- WMoSTe2Se in #6: vdW-DF-C09 (remark: doubtful: it includes the strain energy of another functional's geometry) energy of mixing from WMoSSe3 and WMoSTe3 in the Pm structure 0.868 meV/atom